{"compound": "Hf4ReMnIr2(11-23)", "space_group": "No. 166", "system": "spin-restricted", "method": "r2SCAN", "electron work function [eV]": 3.96}
{"compound": "Sr3Mg3Al8(013)", "space_group": "No. 71", "method": "r2SCAN", "electron work function [eV]": 3.02}
{"compound": "Ta6In3C4(0001)", "space_group": "No. 187", "method": "r2SCAN", "electron work function [eV]": 4.09}
{"compound": "Hf5N4Te4(100)", "space_group": "No. 10", "method": "PBEsol", "electron work function [eV]": 4.62}
{"compound": "KW7N12(0001)", "space_group": "No. 162", "method": "r2SCAN+rVV10", "electron work function [eV]": 2.72}
{"compound": "KTh2Te2Se", "space_group": "P-3m1", "system": "(0001) surface", "method": "r2SCAN", "electron work function [eV]": 1.52}
{"compound": "MgRhSn2(11-2)", "space_group": "No. 14", "method": "r2SCAN", "electron work function [eV]": 4.04}
{"compound": "Hf2GaAl(001)", "space_group": "No. 14", "method": "r2SCAN", "electron work function [eV]": 3.34}
{"compound": "Fe9Co2Cu(110)", "space_group": "No. 123", "method": "r2SCAN", "electron work function [eV]": 4.80}
{"compound": "LiTaAl2", "space_group": "P4/mmm", "system": "(001) surface", "method": "PBEsol", "electron work function [eV]": 3.08}
{"compound": "Ta4Rh3", "space_group": "P6/mmm", "system": "(10-12) surface", "method": "r2SCAN", "electron work function [eV]": 4.29}
{"compound": "Y5Sn3(0001)", "space_group": "No. 193", "method": "r2SCAN", "electron work function [eV]": 2.64}